First-principles data

1. monoclinic HgZn2Te3 in Cc: the study of doping limits (r²SCAN+rVV10, against HSE06's band edges) n-type pinning energy below the CBM 0.32 eV, EF − EV at the p-type doping limit -0.45 eV
2. tetragonal In2GeTe in I-42d: PBEsol modulus of rigidity 19 GPa, E-modulus 49 GPa
3. rhombohedral Zn2TeSe in R3m: G₀W₀@r²SCAN (with r²SCAN's spin-orbit coupling added) theoretical min. direct gap (G0W0, incl. SOC) 1.65 eV, theoretical G₀W₀+SOC gap difference Eg(direct) − Eg(fundamental) 0.00 eV
4. tetragonal NaCuTe2 in P4/nmm: r²SCAN formation enthalpy -0.5 eV per atom
5. tetragonal Nb3Al2(1 0 0) surface in P4/mbm: learned potential, on a structure that it relaxed and DFT didn't CO adsorption energy E_ads by machine-learned force field (MLFF-optimised geometry, not re-optimised with DFT) -2.50 eV
6. monoclinic FeTa2S6 in Cm: r²SCAN+rVV10 density ρ 6.13 g/cm³, energy relative to competing phases 42 meV per atom, atomization energy per atom 5.41 eV per atom
7. cubic NbP in Fm-3m, no spin: r²SCAN formation enthalpy -0.7 eV per atom
8. triclinic Cd15Be8AuO24(0 1 0) surface in P1: r²SCAN surface formation energy 1.0 J/m^2
9. hexagonal CaCuSb in P63/mmc: r²SCAN formation enthalpy -0.8 eV per atom
10. orthorhombic Y3Ge5: a learned potential, on slabs that it relaxed and DFT didn't weighted surface energy ⟨γ⟩ from the Wulff construction (slabs optimised with an ML potential, not with DFT) 1.12 J/m^2, Wulff area fraction of the main facet family from slabs relaxed with a machine-learning potential but not with DFT 27 %, flatness of the equilibrium crystal shape from slabs relaxed with a machine-learning potential rather than DFT 1.04, Wulff shape elongation (MLIP-relaxed slabs, no DFT relaxation) 1.03, sphericity of the equilibrium crystal shape from slabs relaxed with a machine-learning potential rather than DFT 0.96
11. orthorhombic PrRh2Sn4 in Pnma: r²SCAN modulus of rigidity 47 GPa, E-modulus 123 GPa
12. Sn3WO6 in C2/c: r²SCAN+rVV10 formation enthalpy -1.8 eV per atom